dipotassium selenide (K₂Se) (space group I4/mmm), Bi replacing Se (BiSe), +1.5% biaxial strain in the (001) plane, 1/8 doping
functional: PBEsol
unit cell dimension a: 5.468 angstrom
lattice parameter c: 7.702 angstrom
mean dopant-site bond length (CN = 8): 3.503 angstrom
change in cell volume per atom: 2.140 %

TaTi₃Si₄ (space group Pmmm)
functional: PBEsol
unit cell dimension a: 3.554 angstrom
b-axis length: 4.314 angstrom
lattice parameter c: 7.557 angstrom

matlockite-type BaFBr, Te replacing Br (TeBr), 25% Te-doped
functional: PBEsol
unit cell dimension a: 4.485 angstrom
lattice parameter c: 7.544 angstrom
mean dopant-site bond length (CN = 9): 3.526 angstrom
change in cell volume per atom: 3.562 %

CoNiCu₄ (space group R3̄m)
functional: PBEsol
unit cell dimension a: 3.824 angstrom
lattice parameter c: 18.73 angstrom

Ru₂PS₂Br (space group P2₁), Te replacing Br (TeBr), 1 out of 4
functional: LDA
unit cell dimension a: 5.726 angstrom
b-axis length: 5.699 angstrom
lattice parameter c: 5.757 angstrom
mean dopant-site bond length (CN = 4): 2.515 angstrom
change in cell volume per atom: 1.054 %

GaAlN₂ (space group P3m1), Zn replacing Al (ZnAl) (site 2 of 3), 8.33% Zn-doped
functional: r2SCAN
unit cell dimension a: 3.138 angstrom
lattice parameter c: 15.43 angstrom
mean dopant-site bond length (CN = 4): 2.022 angstrom
change in cell volume per atom: 0.576 %

Ga₄Al₂N₅P (space group P3m1)
functional: PBE
unit cell dimension a: 3.284 angstrom
lattice parameter c: 16.27 angstrom

cubic calcium titanium trioxide (space group Pm3̄m)
functional: r2SCAN
unit cell dimension a: 3.852 angstrom
crystallographic density D_x: 3.949 g/cc
mean nearest-neighbour distance: 2.086 angstrom
mean Ca–neighbor distance (12 nearest neighbors): 2.724 angstrom
measured: a = 3.897 Å (cubic perovskite); CaTiO3 (orthorhombic phase II, Pnma): density 4.1 g/cm³ (298 K)